Computed values

Task: estimate the GGA-PBEsol result for In2GaAlAs4 in P3m1, No. 156 (lattice fixed to that of In2GaAlP4).
Answer: computed direct gap Eg,dir 0.226 eV